Simulation summary

When Ca3Zr3Sn2C2 in P-4m2 (-1% biaxial strain in the (100) plane) is calculated with GGA-PBE, the atomic volume is 21.2 A^3/atom.

When Ga5AlP6 in Cm (+1.5% biaxial strain in the (001) plane) is calculated with GFN1-xTB (tight binding), the atomic volume is 22.7 A^3/atom.